Simulation summary

crystal, space group, case, functional, remark, overall reaction energy per atom removed [eV]
bulk solid HfF4, C2/c, etch reaction HfF4(s) + 3 HCOOH(g) → HfF(HCOO)3(g) + 3 HF(g), rev-vdW-DF2//r²SCAN+rVV10, only r2SCAN+rVV10 has a lab check's verdict, 2.60
bulk solid MgCl2, R-3m, etch reaction MgCl2(s) + 2 H2(g) → MgH2(g) + 2 HCl(g), rev-vdW-DF2//r²SCAN+rVV10, only r2SCAN+rVV10 has a lab check's verdict, 6.05
"fluorinated α-Al2O3(0001), θ(F) = 10.2 nm⁻²", -, "reaction Al* + 3 F* + 2 SiCl4(g) → Al vacancy + AlFCl2(g) + 2 SiFCl3(g) at a top Al atom (originally bonded to 3 F and 3 O), 1.37 nm² cell of a rebuilt version of the surface", ωB97M-V//r²SCAN+rVV10, "r2SCAN+rVV10 missed its lab check on which materials etch; the starting site has a lower form; the surface has many rebuilt forms, and lower ones may exist", 3.97
bulk solid CoCl2, R-3m, etch reaction CoCl2(s) + en(g) → CoCl2(en)(g) (en = ethylenediamine), RPBE//r²SCAN+rVV10, only r2SCAN+rVV10 has a lab check's verdict, -0.71
NiCl2(10-14) facet, -, "reaction Ni* + 2 Cl* + 2 H2(g) → Ni vacancy + NiH2(g) + 2 HCl(g) at a top Ni atom (originally bonded to 5 Cl), 1.44 nm² surface cell", ωB97M-V//r²SCAN+rVV10, r2SCAN+rVV10 missed its lab check on which materials etch; another spin state is close in energy, 6.29
HfF4(100) with one added HfF4 unit, -, "reaction Hf* + 4 F* + SiH4(g) → HfHF3(g) + SiH3F(g) at the added Hf atom (originally bonded to 6 F), 1.52 nm² cell", ωB97M-V//r²SCAN+rVV10, r2SCAN+rVV10 missed its lab check on which materials etch, 3.06
amorphous HfO2 with 6.7×10¹⁴ F atoms/cm², -, "reaction Hf* + 4 F* + 4 HI(g) → Hf vacancy + HfI4(g) + 4 HF(g) at a top Hf atom (originally bonded to 5 F and 1 O), 1.19 nm² surface cell", r²SCAN+rVV10, "this method missed its lab check on which materials etch; one patch of a glass that a learned potential made; the surface is metastable, as it has a lower form", 5.62
bulk solid ZrF4, C2/c, etch reaction ZrF4(s) + 3 NH3(g) → ZrF(NH2)3(g) + 3 HF(g), HSE06-D3(BJ)//r²SCAN+rVV10, only r2SCAN+rVV10 has a lab check's verdict, 5.92
bulk LaF3, P-3c1, etch reaction LaF3(s) + CH3CN(g) → LaF3(CH3CN)(g), r²SCAN+rVV10, -, 3.68
bare anatase TiO2(101), -, "reaction Ti* + 4 Hacac(g) → Ti vacancy holding 4 H + Ti(acac)4(g) at a top Ti atom (originally bonded to 5 O), 1.55 nm² cell", rev-vdW-DF2//r²SCAN+rVV10, r2SCAN+rVV10 missed its lab check on which materials etch, -0.51
α-AlF3(01-12) carrying one AlF3 adspecies, -, "reaction Al* + 3 F* + 2 H2(g) → AlH2F(g) + 2 HF(g) at the added Al atom (originally bonded to 5 F), 1.92 nm² surface cell", rev-vdW-DF2//r²SCAN+rVV10, r2SCAN+rVV10 missed its lab check on which materials etch, 6.14
YF3(010) facet, -, "reaction Y* + 3 F* + HI(g) → Y vacancy + YF2I(g) + HF(g) at a top Y atom (originally bonded to 8 F), 1.66 nm² surface cell", ωB97M-V//r²SCAN+rVV10, r2SCAN+rVV10 missed its lab check on which materials etch, 6.67
"fluorinated β-Ga2O3(010), with 11.6 F per nm²", -, "reaction Ga* + 3 F* + iPrOH(g) → Ga vacancy + GaF2(OiPr)(g) + HF(g) at a top Ga atom (originally bonded to 3 F and 2 O), 1.37 nm² cell", RPBE//r²SCAN+rVV10, "r2SCAN+rVV10 missed its lab check on which materials etch; the surface is metastable, as it has a lower form", 2.45
AlOF in amorphous form, -, "reaction Al* + 3 F* + 2 SiCl4(g) → Al vacancy + AlFCl2(g) + 2 SiFCl3(g) at a top Al atom (originally bonded to 4 F and 2 O), 1.39 nm² cell of a rebuilt version of the surface", RPBE//r²SCAN+rVV10, r2SCAN+rVV10 missed its lab check on which materials etch; one site of one small amorphous model, 2.52
MgF2(110) facet, -, "reaction Mg* + 2 F* + CH3OH(g) → Mg vacancy + MgF(OCH3)(g) + HF(g) at a top Mg atom (originally bonded to 5 F), 1.58 nm² surface cell", RPBE//r²SCAN+rVV10, r2SCAN+rVV10 missed its lab check on which materials etch, 5.08
bulk solid InF3, R-3c, etch reaction InF3(s) + HCOOH(g) → InF2(HCOO)(g) + HF(g), RPBE//r²SCAN+rVV10, only r2SCAN+rVV10 has a lab check's verdict, 1.52
GaF3(01-12) slab with one more GaF3 unit, -, "reaction Ga* + 3 F* + 3 Sn(acac)2(g) → Ga(acac)3(g) + 3 SnF(acac)(g) at the added Ga atom (originally bonded to 6 F), 2.01 nm² surface cell", HSE06-D3(BJ)//r²SCAN+rVV10, r2SCAN+rVV10 missed its lab check on which materials etch, 0.64
ZnF2(110), -, "reaction Zn* + 2 F* + 2 NH3(g) → Zn vacancy + ZnF2(NH3)2(g) at a top Zn atom (originally bonded to 5 F), 1.65 nm² cell", r²SCAN+rVV10, not checked against measurements, 2.19
SnF4(001) facet, -, "reaction Sn* + 4 F* + Hacac(g) → Sn vacancy + SnF3(acac)(g) + HF(g) at a top Sn atom (originally bonded to 6 F), 1.65 nm² surface cell", rev-vdW-DF2//r²SCAN+rVV10, r2SCAN+rVV10 missed its lab check on which materials etch, 2.91
bulk solid NiF2, P42/mnm, etch reaction NiF2(s) + Hacac(g) → NiF(acac)(g) + HF(g), RPBE//r²SCAN+rVV10, only r2SCAN+rVV10 has a lab check's verdict, 1.01
F-covered bixbyite In2O3(111) with 3.4 F atoms per nm², -, "reaction In* + 3 F* + 2 H2(g) → In vacancy + InH2F(g) + 2 HF(g) at a top In atom (originally bonded to 3 O and 3 F), 1.78 nm² surface cell", ωB97M-V//r²SCAN+rVV10, r2SCAN+rVV10 missed its lab check on which materials etch, 7.03
"(10-10) surface of fluorinated wurtzite-type ZnO, 11.9 F atoms/nm²", -, "reaction Zn* + 2 F* + en(g) → Zn vacancy + ZnF2(en)(g) (en = ethylenediamine) at a top Zn atom (originally bonded to 4 F and 1 O), 1.34 nm² surface cell", rev-vdW-DF2//r²SCAN+rVV10, "not checked against measurements; the surface is metastable, as it has a lower form", 0.76
fivefold-coordinated site on ScF3(100), -, "reaction Sc* + 3 F* + 2 Sn(acac)2(g) → Sc vacancy + ScF(acac)2(g) + 2 SnF(acac)(g) at a top Sc atom (originally bonded to 5 F), 1.62 nm² surface cell", HSE06-D3(BJ)//r²SCAN+rVV10, r2SCAN+rVV10 missed its lab check on which materials etch; the vacancy's form may be peculiar to r2SCAN+rVV10, 4.14